Simulation summary

Task: estimate the PET-OMat-S (machine-learned potential) result for CuAu-ordered GaAlN2 (P-4m2).
Answer: relative energy E<sub>rel</sub> (reference: Pmn21 structure) 9.73 meV/atom

Task: estimate the SevenNet-l3i5 (machine-learned potential) result for trigonal ordered Mg<sub>0.5</sub>Zn<sub>0.5</sub>O (P3m1).
Answer: relative energy E<sub>rel</sub> (reference: Pmn21 structure) -1.94 meV/atom